α-quartz silica in No. 154, arsenic–oxygen defect pair (As_Si–O_i), charge 0, spin 1/2, about C1 symmetry, nucleus: As with 5 O at 1.71 to 1.78 Å, part of the defect, 1.72 Å from the atom with the most spin
functional: r²SCAN on HSE06 geometries
remark: the isotropic part lacks core polarization; in a test radical the isotropic part was over 25% off the all-electron value
⁷⁵As isotropic hfcc: -127 MHz
⁷⁵As anisotropic hyperfine constant b (A∥ = a + 2b): -2.78 MHz

HfO2(-111) (monoclinic, hydroxylated, 2.3 terminal OH nm⁻² + 2.3 bridging OH nm⁻²), N atom (bonded to N) of intact adsorbed N2O, at a coverage of 0.76/nm²
functional: HSE06 ΔSCF on r²SCAN+rVV10 geometries
remark: its lab check passed, but had no case like this; less sure, as electrons probably drifted into a level that the hole pulls down
N 1s XPS peak position on a binding-energy scale zeroed at the adsorbate-free surface's vacuum level and calibrated with one measured line: 407.65 eV

Ti atom adsorbed on the Si/Ti-terminated (001) surface of C49 TiSi2, ideal bulk termination
functional: PBEsol + transition-state theory with r²SCAN vibrations
remark: the same calculation in r2SCAN missed its lab check on pure metals' adatoms; its lowest form is Ti on Si's site plus Si adatom; a lower path may exist; uses lower magnetic states in which it wasn't relaxed; this ideal face wouldn't be stable in equilibrium
base-10 logarithm of the defect diffusion coefficient (cm²/s) across [100] at 300 °C: -22.1
log₁₀ δD (surface mass transport, cm³/s, 100 °C, across [100], stoichiometric): -62.6
log₁₀ δD (surface mass transport, cm³/s, 300 °C, across [100], stoichiometric): -43.2
log₁₀ δD (surface mass transport, cm³/s, 400 °C, across [100], stoichiometric): -37.9

uncovered (111) face of rhodium, S atom (bonded to 3 Rh of the surface) of reacted COS (split into CO (on Rh) and S (on Rh)), at a coverage of 1.01/nm²
functional: r²SCAN ΔSCF on r²SCAN+rVV10 geometries
remark: its lab check passed, but had no case like this; other products may be lower
S 2p3/2 binding energy (referenced to the Fermi level, calibrated to one measured line): 161.55 eV

HCOOH* + Cl* → HCOO* + HCl* on Mo(110) (5.3 Cl/nm² precoverage), 1.12 nm² of surface per periodic cell
functional: optB88-vdW//rev-vdW-DF2
remark: the same calculation in rev-vdW-DF2 missed its lab check on clean surfaces' barriers; the layer rearranges into a higher form than its reference, and a lower one may exist; only an estimate, as no saddle converged
Ea relative to separately adsorbed reactants: 0.95 eV

single Ca atom on freestanding monolayer h-BN with a single B vacancy whose 3 rim atoms are exchanged for O
functional: RPBE on r²SCAN+rVV10 geometries
remark: not checked against measurements
permeation barrier across the sheet, referenced to the landing site: 2.45 eV

an isolated pair of neutral C and As atoms, lowest electronic state found, spin-unrestricted
functional: scalar-relativistic r²SCAN
S² expectation value at an internuclear distance of 1.5 Å: 0.78

the gas-phase dissociative electron attachment e⁻ + SeCl(OMe) → SeCl⁻ + OCH3
functional: CCSD(T)//ωB97X-D3(BJ)
remark: not checked against measurements
thermochemical threshold at 0 K: -0.04 eV

Pca2₁ Hf0.75Zr0.25O2 with 6.25% Ga on cation sites, compensated by vacancies on 1.56% of O sites, cell and ions relaxed to zero stress, single Hf23Zr7Ga2O63 SQS cell
functional: r²SCAN+rVV10
remark: not checked against measurements
mean optical dielectric constant: 4.75

gas-phase reaction SiCl(CH3)3 + SiH(NH2)3 → SiH(CH3)3 + SiCl(NH2)3, second reactant: a molecular model of a hydride on nitride; surface modeled: silicon nitride
functional: ωB97X-D3(BJ)
length of the reacting Si–Cl bond in the first reactant: 2.08 Å
Mayer bond order of the first reactant's reacting silicon–chlorine bond: 1.09
q_Hirshfeld(Si) in the first reactant: 0.39 e
Si–H bond length (reacting bond, second reactant): 1.49 Å
BO_Mayer(Si–H) of the reacting bond in reactant 2: 0.95
Hirshfeld charge of the silicon atom in the second reactant: 0.42 e

F-covered Si(111) with one adatom bound to each topmost Si, etch step (*Si)2SiF2 + HCl(g) → (*Si)SiClF2 + *SiH (HCl breaking the Si-Si back bond; once the site has reacted with 1 F2), computational cell spanning 1.15 nm² in the surface plane
functional: HSE06-D3(BJ)//r²SCAN+rVV10
remark: r2SCAN+rVV10 missed its lab check on barriers; an adsorbed atom starts beneath the surface
ΔE‡ relative to the adsorbed reactants: 1.66 eV
barrier height relative to the separated reactants: 1.51 eV
overall energy barrier (largest rise from any state to a later one): 1.66 eV

bixbyite indium oxide in No. 206, nitrogen–vacancy defect pair (N_O–V_In), charge +4, C1 symmetry, local vibrational mode: the highest of 6 found about its light atoms
functional: r2SCAN
remark: its lab check passed, but had no case like this; further local modes may be missing
ν_harm(¹⁵N) − ν_harm(¹⁴N) for isotopic substitution of the defect N: -35.6 cm^-1

HfH2F⁺ + F + 2e⁻ channel in electron ionization of gaseous HfH2F2
functional: B2GP-PLYP-D3(BJ)//ωB97X-D3(BJ)
remark: not checked against measurements
thermochemical threshold at 0 K: 14.70 eV

HfZrO4 in Pc, C on O's site next to a vacancy of O, polar orthorhombic phase, Hf and Zr in alternate (001) planes, charge -1, spin 1/2, on the O site with 1 Hf and 2 Zr at a mean 2.11 Å and the O site with 2 Hf and 2 Zr at a mean 2.19 Å, about C1 symmetry, nucleus: Zr with 6 O at 2.11 to 2.23 Å, with the most spin
functional: HSE06
remark: this charge is never the stable one; the isotropic part is numerically unsure by about 3 MHz; the isotropic part lacks core polarization
smallest-magnitude principal value of the ⁹¹Zr hyperfine tensor: -146 MHz
intermediate-magnitude principal value of the ⁹¹Zr hyperfine tensor: -150 MHz
⁹¹Zr hyperfine interaction tensor eigenvalue of greatest magnitude: -201 MHz

ScNi in Pm-3m, r2SCAN structure
functional: PBEsol + Boltzmann transport with a constant mean free path
remark: the same calculation in r2SCAN missed its lab check
ordinary Hall coefficient for ωcτ ≪ 1 at 295 K (RH < 0 for electrons): -0.500 ×10⁻¹⁰ m³/C

amorphous InGaZnO4 with 6.9 OH per nm², surface In atom (bonded to 5 O; 4.1 Å below the adsorbate-free surface's top heavy atom; one of 2 alike) beside the adsorbed product of the step O-H* + O-Mg(C5H5)* → (O)2Mg* + CpH (earlier: MgCp2 binds at O-H and loses Cp as CpH), coverage 0.86 per nm²
functional: r²SCAN+rVV10
remark: one small patch, and a learned potential made the glass; the surface is metastable, as it has a lower form; the product may have lower forms
d_min(In–O): 2.09 Å
largest bond length d(In–O): 2.18 Å

amorphous In-Ga-Zn oxide (In:Ga:Zn = 1:3:2), O atom (bonded to 1 In, 1 Ga and 2 Zn at 1.88 to 2.28 Å), defect-free, quenched sample 5
functional: r²SCAN with semicore states
remark: such values missed their lab check; a learned potential made the glass
C_Q(¹⁷O): -1.66 MHz

Ge DB with Ge_2O backbonding near the SiO2/Ge(001) interface, 0.6 Å into the Ge from interface 1, total charge 0, reaction: Ge-H → bare Ge + H in a nearby bond
functional: HSE06
remark: one path at one site in one model; not checked against measurements
activation barrier in the forward direction: 1.94 eV
reverse barrier: 0.63 eV
reaction energy, ΔE: 1.31 eV

a-In-Ga-O (cation ratio In:Ga = 1:2), Ga atom (bonded to 4 O and 1 H; to 5 O without the defect; 1.80 Å from the defect) at an O vacancy holding one H (charge -1; as H on metal; the missing O was bonded to 4 Ga; nearest metals Ga at 1.7 Å, Ga at 2.0 Å, Ga at 2.2 Å, Ga at 2.2 Å and Ga at 3.3 Å)
functional: r2SCAN
remark: not checked against measurements; a learned potential made the glass; it may ionize in a larger cell; metals trap two of the electrons, and in HSE06 such forms are almost never as stable as charge +1; without the cell's charged background, about 0.2 eV higher per unit of positive charge; with the core hole its sign may differ
Ga 1s binding energy shift without final-state effects, relative to the Ga average in the defect-free film: 0.58 eV
ΔEB(Ga 1s, initial state) with respect to the same site in the defect-free cell: 0.52 eV

phosphorus-doped SiGe (F-43m) with a dopant concentration of 7.3×10²⁰ atoms/cm³ (3.12% of the silicon replaced), ordered alloy, neutral dopants in a periodic supercell, undoped r2SCAN lattice parameters, without SOC
functional: LAK on r²SCAN geometries
remark: the same calculation in HSE06 missed its lab check
optical effective mass m*_opt from rigidly filling the undoped host's conduction band with as many electrons: 0.376 m0
rigid-band unscreened plasma energy of the pristine host at equal electron density: 1.64 eV

gas-phase reaction AuCl(OH2) → AuCl + H2O
functional: PBE0-D3(BJ)
Au-O bond distance to the departing ligand in the reactant complex: 2.131 Å
total WMBO to the leaving ligand: 0.25
relaxed force constant of the breaking bond: 130 N/m
net charge on the dissociating ligand in the undissociated reactant from Bader analysis: 0.13 e
De (frozen fragment geometries): 116 kJ mol⁻¹

Ru_Pt defect in a free-standing 1T-PtS2 monolayer
functional: rev-vdW-DF2
remark: such values missed their lab check
charge-state transition level (2−/−) referenced to the VBM: 2.33 eV
charge-state transition level (2−/−) under the CBM: -0.57 eV
absolute (-1/-2) transition level (vacuum level = 0): -4.24 eV

polar orthorhombic (Pca21) ZrO2 with Si on 6.25% of the cation sites, (001) film at -2% biaxial strain, one quasi-random Zr30Si2O64 cell, lowest unconstrained path found for polarization reversal in 32 formula units
functional: PBEsol
remark: not checked against measurements; the path passes a structure below both polar states
polarization reversal barrier: 6.0 meV per formula unit

Ru(0001), with a quarter layer of O in hcp hollows (2×2), surface Ru atom (bonded to H and 9 Ru, and to C of the adsorbate; 1.2 Å below the adsorbate-free surface's top heavy atom) beside the adsorbed product of the step Ru(EtCp)2 → C14H17Ru* + H* (Ru(EtCp)2 dissociates at a C-H bond of an ethyl's CH3), coverage 0.99 per nm²
functional: r²SCAN+rVV10
remark: the product may have lower forms
d_Ru-H: 2.06 Å
shortest Ru-Ru bond distance: 2.59 Å
maximum bond distance r_max(Ru–Ru): 2.72 Å
substrate–adsorbate bond distance d(Ru–C): 2.50 Å

Al in Fm-3m, in compression along [110], other stresses relaxed
functional: r2SCAN
deformation energy (12% compressive strain): 146.4 meV/atom

O vacancy with added N near the amorphous Al2O3/amorphous InGa3Zn2O8 interface, 2.6 Å into the a-InGa3Zn2O8 from interface 1
functional: HSE06
remark: one site in one model; the glass itself may hold the carrier; this method missed its lab check
Et − Ev (+1/-1), a-InGa3Zn2O8: 2.43 eV

aluminum arsenide
functional: r2SCAN
shortest Al–As distance around Al (×4): 2.46 Å
Al–As bond-stretching force constant (4 nearest As neighbours): 5.8 eV/Å²

host-network oxygen near the interface of a-InGaZnO4 covered by a-Al2O3, 1.4 Å into the amorphous Al2O3 from interface 2, total charge +1, reaction: among the atoms of O-H, a step that breaks In-O, In-O, In-O, Zn-O, O-Al, O-H, Al-O and Al-O and forms In-O, In-O, In-O, O-Al, O-Al and O-H
functional: r²SCAN + transition-state theory with a kT/h prefactor
remark: one path at one site in one model; a more direct path may be much lower; may include a change elsewhere in the stack; an end point may not be fully relaxed; the products have a lower arrangement; not checked against measurements
log10 kr (s⁻¹, ZPE-corrected, T = 125 °C): 0.9
log10 kr (s⁻¹, ZPE-corrected, T = 400 °C): 6.0

reaction Al(acac)Cl2* → Al(acac)Cl* + Cl* on Al-terminated θ-CuAl2(001), acac: acetylacetonate
functional: harmonic transition-state theory on optB88-vdW//rev-vdW-DF2
remark: the same calculation in rev-vdW-DF2 missed its lab check on barriers; an adsorbate has partly split
log10(kf/s⁻¹) at 200 °C: 9.4
log10(kf/s⁻¹) at 300 °C: 10.0
log10(kf/s⁻¹) at 400 °C: 10.4

amorphous In-Ga-Zn oxide (In:Ga:Zn = 2:2:1), O atom (bonded to 2 In, 1 Ga and 1 Zn at 1.97 to 2.21 Å), defect-free, quenched sample 3
functional: r2SCAN
remark: such values missed their lab check; a learned potential made the glass
C_Q(¹⁷O): 1.79 MHz
EFG tensor asymmetry: 0.57

the gas-phase dissociative electron attachment e⁻ + Si2HCl5 → SiCl3⁻ + SiHCl2, parent molecule: pentachlorodisilane
functional: CCSD(T)//ωB97X-D3(BJ)
remark: not checked against measurements
thermochemical threshold at 0 K: 0.41 eV

t-phase (P42/nmc) Hf0.5Zr0.5O2 with Si dopants on 6.25% of cation sites and non-charge-compensating vacancies on 3.12% of O sites, cell and ions relaxed to zero stress, single Hf15Zr15Si2O62 SQS cell
functional: HSE06 on r²SCAN+rVV10 geometries
remark: the same calculation in r2SCAN+rVV10 missed its lab check; the polar phase is strongly distorted; the tetragonal cell is distorted, and is tetragonal only on average
energy relative to the polar orthorhombic Pca2_1 phase: -5.4 meV per formula unit